Computed values

Ti₆NbWFe₄ in I4/mmm, no. 139
functional: PET-OMat-S (machine-learned potential)
single-crystal elastic constant C44: 68.63 GPa
Poisson's ratio from the Hill-averaged bulk and shear moduli: 0.334
isotropic aggregate VP: 5.809 km s⁻¹
polycrystalline transverse sound velocity: 2.899 km s⁻¹
θD from elastic constants: 399.2 K

Sr3CoZnO6 in R-3c, spins alternating (0001) planes
functional: DFT (r2SCAN)
mass density: 5.660 g cm⁻³
average nearest-neighbor distance: 2.096 Å

C4H10N4S2 in P-1, at 4 GPa
functional: CAM-B3LYP
calculated Eg: 7.58 eV

HfZrTi₂O₈ in Pm, no. 6
functional: DFT (r2SCAN)
orientationally averaged effective hole mass (harmonic average): 1.911 m0

SiGe₄C₃ in I-42m, no. 121, (100) biaxial strain, ε = +4.5%
functional: vdW-DF
atomic volume: 16.3 A^3/atom

Ca₃Cd₄In₂ in C2/m, no. 12
functional: PET-OMAD-S (machine-learned potential)
atomic volume: 25.0 A^3/atom

FeNb2S6 in Cm, -1.6% uniaxial strain along [010]
functional: rVV10
atomic volume: 18.6 A^3/atom

HfZrIr2Co2Cd2 in P-4m2
functional: PBEsol+SOC
density of states N(E) averaged over approximately EF ± 0.2 eV: 0.387 states/eV per atom

RbCsAg₂Te₂ in P-3m1, no. 164
functional: DFT (r2SCAN)
formation energy: -0.78 eV atom⁻¹

MoSn₂S₂Se₄ in C2/m, no. 12
functional: DFT-LDA
remark: doubtful
spin polarization P close to the Fermi level: 35.37 %

Cu₂SnGeO₆ in Pmm2, no. 25
functional: PBEsol+D3(BJ)
density of states N(E) averaged over approximately EF ± 0.2 eV: 0.470 states/eV per atom

TiNb4Mo5 in P4/mmm
functional: hybrid DFT (HSE06)
remark: doubtful: it includes the strain energy of another functional's geometry
formation energy: -0.11 eV atom⁻¹